Relaxed structures from a DFT study of the aqueous cleavage of the Zr-O bond of ZrF3-OSi(OH)3 (a cluster model of a silicate of Zr) by HF with H3O⁺; 3 further explicit waters, its parts already together

They can include metastable forms and fragments. Learned potentials proposed many of the starting structures.

The reactants' complex (4 F, 13 H, 8 O, 1 Si and 1 Zr atoms, charge +1, singlet), relaxed in B3LYP-D4 in a continuum of water:
27
pbc="F F F"
O -1.172 1.381 -1.986
Si -1.186 -0.262 -1.813
O 0.293 -0.759 -2.357
O -2.413 -0.785 -2.749
O -1.28 -0.741 -0.291
Zr -0.939 -1.18 1.623
F -1.843 -2.929 1.622
F -2.38 -0.168 2.52
F 0.946 -1.903 1.359
F 2.086 1.473 0.214
O 0.902 2.825 -1.381
O 0.182 0.776 1.875
O -0.328 -1.583 3.801
O 2.232 -0.851 -0.608
H -2 1.88 -1.901
H 0.547 -0.617 -3.283
H -2.729 -1.697 -2.662
H 1.446 2.974 -2.176
H 2.251 0.132 -0.288
H 1.462 2.233 -0.681
H 0.084 2.292 -1.658
H 0.919 1.066 1.272
H -0.302 1.574 2.139
H 0.588 -1.778 4.06
H -0.737 -1.116 4.548
H 1.548 -0.874 -1.352
H 1.822 -1.362 0.152

The products' complex (4 F, 13 H, 8 O, 1 Si and 1 Zr atoms, charge +1, singlet), relaxed in B3LYP-D4 in a continuum of water:
27
pbc="F F F"
O 2.31 -0.957 2.036
Si 2.036 0.561 1.526
O 0.595 1.122 2.087
O 1.777 0.663 -0.103
O 3.315 1.491 1.883
Zr -1.49 -2.087 0.174
F -0.054 -2.209 1.559
F -2.984 -2.594 1.336
F -1.294 -3.818 -0.723
F -2.607 -1.262 -1.302
O 0.267 -1.44 -1.121
O -1.635 0.649 -2.728
O -1.563 0.062 0.857
O -0.324 2.102 -1.24
H 1.545 -1.568 1.962
H 0.445 1.157 3.046
H 2.548 0.711 -0.692
H -1.046 1.295 -2.07
H 3.827 1.345 2.694
H 0.82 -0.679 -0.829
H 0.158 -1.357 -2.082
H -2.349 1.175 -3.132
H -2.061 -0.084 -2.189
H -0.818 0.483 1.361
H -1.907 0.745 0.259
H 0.448 1.632 -0.846
H 0.04 2.863 -1.722

An intermediate (4 F, 13 H, 8 O, 1 Si and 1 Zr atoms, charge +1, singlet), relaxed in B3LYP-D4 in a continuum of water:
27
pbc="F F F"
O -0.388 -0.657 -2.45
Si 1.162 -0.51 -1.894
O 1.576 -1.816 -0.96
O 2.103 -0.423 -3.219
O 1.178 0.746 -0.91
Zr 0.763 2.089 0.515
F 0.558 3.658 -0.688
F 0.767 0.626 1.985
F 2.583 2.641 1.081
F -1.284 1.835 0.476
O 0.518 -1.811 1.433
O 0.149 3.503 2.237
O -2.052 -2.124 0.991
O -2.282 -0.156 -0.724
H -0.602 -1.287 -3.156
H 1.718 -2.683 -1.371
H 3.068 -0.464 -3.136
H -1.939 0.664 -0.236
H 0.623 -0.837 1.712
H -0.471 -1.978 1.297
H -2.291 -2.994 0.625
H 0.771 3.72 2.951
H -0.733 3.464 2.642
H -2.599 -2.017 1.789
H 0.961 -1.898 0.526
H -1.606 -0.366 -1.45
H -2.253 -0.927 -0.065

An intermediate (4 F, 13 H, 8 O, 1 Si and 1 Zr atoms, charge +1, singlet), relaxed in B3LYP-D4 in a continuum of water:
27
pbc="F F F"
O 0.583 2.083 0.876
Si 0.34 0.803 1.867
O -0.997 0.913 2.773
O 1.682 0.669 2.771
O 0.144 -0.494 0.838
Zr -1.654 -1.73 0.027
F -3.301 -2.604 -0.552
F -0.715 -1.889 -1.757
F -2.497 -1.003 1.692
F -0.738 -3.28 0.797
O -0.199 1.781 -1.702
O -2.243 0.255 -0.861
O 2.458 -0.984 -0.394
O 1.106 -0.256 -2.505
H 0.903 2.93 1.224
H -1.736 0.306 2.55
H 1.687 0.084 3.545
H 0.998 -0.763 0.383
H 0.139 2.066 -0.817
H 3.203 -0.456 -0.06
H 0.654 0.633 -2.241
H -1.555 0.867 -1.245
H -2.893 0.811 -0.401
H 2.77 -1.904 -0.413
H -0.296 2.577 -2.248
H 0.387 -0.943 -2.375
H 1.769 -0.473 -1.772

An intermediate (4 F, 13 H, 8 O, 1 Si and 1 Zr atoms, charge +1, singlet), relaxed in B3LYP-D4 in a continuum of water:
27
pbc="F F F"
O -3.23 -0.88 -1.217
Si -1.808 -0.095 -1.097
O -2.088 1.465 -1.551
O -0.665 -0.777 -2.1
O -1.12 -0.041 0.343
Zr 0.236 -0.282 1.811
F 1.969 -0.17 0.694
F -0.978 -1.56 2.737
F -0.018 0.852 3.41
F 0.539 2.012 1.195
O 0.338 2.652 -1.114
O 0.639 -2.397 0.875
O 1.889 -1.088 3.229
O 1.647 0.372 -1.745
H -3.271 -1.838 -1.073
H -2.597 1.651 -2.355
H -0.903 -1 -3.014
H 0.462 2.32 0.21
H 1.362 1.327 -1.704
H 0.512 3.589 -1.306
H -0.596 2.455 -1.385
H -0.119 -3.003 0.853
H 1.037 -2.424 -0.01
H 2.443 -1.827 2.928
H 1.649 -1.288 4.149
H 0.802 -0.147 -1.98
H 1.87 0.123 -0.783

The reactants' complex (4 F, 13 H, 8 O, 1 Si and 1 Zr atoms, charge +1, singlet), relaxed in B3LYP-D4 in a continuum of water:
27
pbc="F F F"
O -0.052 -1.001 -2.479
Si -1.327 -0.166 -1.833
O -2.638 -0.65 -2.67
O -1.103 1.463 -1.963
O -1.328 -0.495 -0.267
Zr -0.913 -1.053 1.593
F -1.583 -2.902 1.504
F -2.482 -0.379 2.591
F 1.005 -1.698 1.235
F 2.853 1.261 -0.885
O 0.797 2.386 -0.295
O 0.017 0.983 1.885
O -0.117 -1.333 3.714
O 2.076 -1.206 -1.009
H 0.091 -1.016 -3.438
H -3.482 -0.188 -2.554
H -1.176 1.891 -2.831
H 0.86 3.353 -0.228
H 2.445 -0.275 -0.959
H 1.999 1.774 -0.65
H 0.089 2.18 -0.962
H 0.32 1.546 1.126
H 0.593 1.171 2.643
H 0.727 -1.754 3.945
H -0.654 -1.293 4.521
H 1.278 -1.167 -1.64
H 1.704 -1.432 -0.093

The reactants' complex (4 F, 13 H, 8 O, 1 Si and 1 Zr atoms, charge +1, singlet), relaxed in B3LYP-D4 in a continuum of water:
27
pbc="F F F"
O -1.038 1.301 -2.108
Si -1.19 -0.326 -1.906
O 0.184 -1.12 -2.394
O -2.464 -0.779 -2.813
O -1.302 -0.604 -0.335
Zr -1.005 -1.022 1.585
F -1.487 -2.931 1.565
F -2.718 -0.463 2.403
F 0.983 -1.514 1.422
F 2.843 1.383 -0.726
O 0.687 2.408 -0.366
O -0.292 1.109 1.804
O -0.371 -1.087 3.776
O 2.197 -1.123 -0.767
H -1.094 1.69 -2.995
H 0.41 -1.17 -3.337
H -2.657 -1.72 -2.945
H 1.943 1.854 -0.589
H 2.516 -0.172 -0.75
H 0.047 2.129 -1.076
H 0.694 3.379 -0.35
H 0.079 1.632 1.047
H 0.158 1.401 2.613
H 0.556 -1.084 4.066
H -0.896 -0.699 4.495
H 1.446 -1.163 -1.454
H 1.772 -1.309 0.134
